Computed values

rhombohedral Al$_{3}$As$_{4}$Ga$_{4}$Sb$_{3}$ in R3m; PET-MAD-S 1.6 (machine-learned potential); elastic stiffness constant C$_{44}$: 30.78 GPa
HfZrS4, sheet; HSE06 hybrid DFT; computed smallest valence-to-conduction band gap at the same k-point: 1.910 eV